First-principles data

Within r²SCAN, the (11-20) surface of Hf2PSe in R3m, No. 160 (3.6-Å-thick slab) is found to have a surface energy σ of 1.2 J/m^2.
Within r2SCAN+SOC, the (10-10) surface of Ga2RhSr6 in P-62m, No. 189 (22.9-Å-thick slab) is found to have a calculated band gap of 0.0 eV.
CuAuPt4 in P4/mmm, No. 123 was studied in EAM (force field) (remark: without LO-TO splitting), where its maximum zone-center phonon frequency (no LO-TO splitting) equals 217 cm^-1.
Within BEEF-vdW, Li2Cu2TeO6 in C2/m is found to have a maximum atom-resolved spin moment of 0.551 Bohr magnetons.
Within HSE06, the (110) surface of Hf3Zr2C2N3 in I4mm (4.6 Å film) (remark: doubtful: it includes the strain energy of another functional's geometry) is found to have a surface energy σ of 1.8 J/m^2.
Within r²SCAN, AuRbS2 in P4/mbm, No. 127 is found to have a volume per atom of 27 Å^3/atom.
Within LDA, the (100) surface of Cu6Ag in Immm, No. 71 (6.6-Å-thick slab) is found to have a work function of 4.4 eV.
The (010) surface of Cd2Cs2OSe2 in C2/m, No. 12 (8.7-Å-thick slab) was studied in PBEsol, where its calculated band gap equals 1.6 eV.